We ran DFT (PBE) on InBAsP (Pmm2) (remark: without LO-TO splitting) and found that its highest optical phonon frequency at Γ is 590 cm^-1.